First-principles data

Q: What does DFT-r2SCAN give for columbite-type ZrTi2O6?
A: The theoretical density is 4.95 g cm⁻³, the decomposition energy ΔE_d (compound minus competing phases) is -1 meV/atom and the atomisation energy per atom is 7.02 eV atom⁻¹.
Measurements on it find a density of 4.77 g/cm³ (srilankite).

Q: What does r2SCAN+rVV10 give for tetragonal Rb2CdSnTe4 in I-42m, No. 121?
A: The theoretical density is 5.28 g cm⁻³, the decomposition energy ΔE_d (compound minus competing phases) is -34 meV/atom and the atomisation energy per atom is 2.86 eV atom⁻¹.

Task: estimate the r2SCAN+U (on a learned potential's structures, which DFT didn't relax again where its forces were small, with any size correction from that potential's own relaxations) result for rhombohedral CuTaO3 in R-3c, No. 167 (ion: O, by: vacancy, directions: 3).
Answer: 3D O vacancy migration barrier 0.80 eV

Q: What does DFT-r2SCAN give for orthorhombic HfTa2Fe2CuInSb2 in Imm2, No. 44?
A: The heat of formation is -0.12 eV atom⁻¹.

Q: What does r2SCAN+rVV10 give for Li2TlZn4GaS8 in P-42m?
A: The compression modulus is 61 GPa.

Task: estimate the r2SCAN+U+rVV10 result for the (201) surface of brannerite-type CuV2O6 in C2/m.
Answer: ionization potential 8.39 eV

Task: estimate the RPBE result for a (001)-oriented tetragonal KLiAl2Si2 surface in P4/nmm, No. 129 (remark: relaxed again to a c axis 22% longer than its try's).
Answer: RPBE adsorption energy of H 0.48 eV, RPBE E_ad(OH) -0.46 eV and ΔE_H* − ΔE_OH* from RPBE 0.94 eV

Task: estimate the r2SCAN+rVV10 result for TbMgAlTe4 in Pnma (remark: 4f moments left out).
Answer: magnetic moment 0.00 μB/atom

Q: What does DFT-HSE06 give for monoclinic AgCuMgSiTe4 in Pc, No. 7?
A: The calculated bandgap is 1.50 eV.

Q: What does a learned potential, on slabs that it relaxed and DFT didn't give for trigonal Sr5Ta4O15 in P-3c1, No. 165?
A: The area-weighted surface energy of the Wulff shape (MLIP-relaxed slabs, no DFT relaxation) is 1.22 J/m², the area fraction of the dominant facet family in the Wulff shape (MLIP-relaxed slabs, no DFT relaxation) is 29 %, the Wulff shape flatness (MLIP-relaxed slabs, no DFT relaxation) is 1.34, the elongation of the Wulff construction from slabs optimized with a machine learning interatomic potential but not with DFT is 1 and the sphericity of the equilibrium crystal shape from slabs relaxed with a machine-learning potential rather than DFT is 0.93.

Q: What does r2SCAN+rVV10 give for rhombohedral CaHgO2 in R-3m, No. 166?
A: The theoretical density is 6.68 g cm⁻³, the decomposition energy ΔE_d (compound minus competing phases) is -90 meV/atom and the atomisation energy per atom is 4.12 eV atom⁻¹.

Q: What does r2SCAN+rVV10 give for orthorhombic Mn2Ta5S10 in C222_1, No. 20?
A: The heat of formation is -1.28 eV atom⁻¹.

Task: estimate the r2SCAN+U+rVV10 result for monoclinic V2W2O11 in C2/m, No. 12.
Answer: magnetic moment 0.00 μB/atom

Task: estimate the r2SCAN+rVV10 result for triclinic Ba3(O2)4 in P-1, No. 2.
Answer: volume 16.4 Å³ per atom

Task: estimate the DFT-r2SCAN result for orthorhombic Ba3NTe in Imma, No. 74.
Answer: volume 37.8 Å³ per atom

Task: estimate the DFT-r2SCAN result for orthorhombic Pr2AlO3N in Immm, No. 71 (remark: 4f levels left out).
Answer: calculated bandgap 1.48 eV